compound  case  method  remark  result
clean (0001) face of Al$_2$O$_3$ in the alpha phase  surface Al atom (bonded to 3 O and H; 0.4 Å above the adsorbate-free surface's top heavy atom) beside intact adsorbed SiH2I2, coverage 0.73 × 10¹⁴ cm⁻²  PBEsol ΔSCF on r2SCAN+rVV10 geometries  its lab check passed, but had no case like this; its calibration, in a metal, may not carry over; at best metastable, as a reacted form is lower  Al 2p3/2 XPS binding energy referred to the vacuum level of the surface before adsorption and calibrated to a single measured peak 79.00 eV
bare NiAl(110)  surface Al atom (bonded to 6 Ni and 4 Al, and to O of the adsorbate; 0.1 Å above the adsorbate-free surface's top heavy atom; one of 2 alike) beside intact adsorbed HCHO, coverage 1.08 per nm²  r2SCAN ΔSCF on r2SCAN+rVV10 geometries  its lab check passed, but had no case like this; its calibration, in a metal, may not carry over  binding energy E$_b$ of the aluminum 2p3/2 level with respect to the Fermi energy after calibration to one experimental line 72.83 eV